First-principles data

With HSE06@PBE, we obtain for a 2D sheet of gallium(II) sulfide a theoretical band gap E_g of 3.35 eV.
Calculations on CrMoB8 [C2/m] (+2% biaxial strain in the (010) plane) with DFT-PBEsol yield a density of electronic states g(E) within roughly 0.2 eV on either side of the Fermi level of 0.091 states/eV per atom, a strain energy of 14.77 meV/atom and a mean in-plane normal stress in the tension-positive convention of 14.94 GPa.